Simulation summary

Calculations on the Sn_As defect (4-fold site) in GaInNAs (P3m1) (1-in-8 replacement) with GGA-PBEsol yield a cell length a of 3.722 angstrom, a c-axis length of 12.69 angstrom, an average bond length at the dopant site (4 nearest neighbors) of 2.696 angstrom and a change in average atomic volume of 0.621 %.
Calculations on the Hᵢ⁰ defect in ordered PbCl₀.₅I₁.₅ (P3m1) (36 atoms per supercell) with HSE06@PBE yield a calculated largest energy gap near the Fermi level of 2.059 eV, a calculated ε(lowest unoccupied) − ε(highest occupied) of 0.470 eV, a net magnetic moment of the simulation cell (spin only) of 1 Bohr magnetons and a maximum atom-resolved spin moment of 0.069 Bohr magnetons.
Calculations on a sheet of SnZrHfSe₆ (Cm) (2 ML) with PBE+D3(BJ) yield a calculated E_gap of 0.32 eV.
With GLLB-SC, we obtain for SnHfGe₂Si₂N₈ (Pm) (remark: doubtful) a hole effective mass (harmonic mean over directions) of 1.804 m_e.
Calculations on ordered BaSe₀.₂₅S₀.₇₅ (Pm-3m) with GGA-PBE yield a formation energy of -2.10 eV atom⁻¹.
Calculations on the (11-20) surface of NaAlSSe (R3m) (16.2 Å film) with PET-OMAD-S (machine-learned potential) yield a surface energy of 0.48 J/m².
With rev-vdW-DF2, we obtain for ordered GeSe₀.₇₅Te₀.₂₅ (Cmc2₁) a formation energy of -0.19 eV atom⁻¹.
With PET-OMAD-S (machine-learned potential), we obtain for the Zn_Al defect (14-fold site) in Al₃Cu₂Ir (C2/m) (1-in-12 replacement) an energy of substitution of 0.28 eV.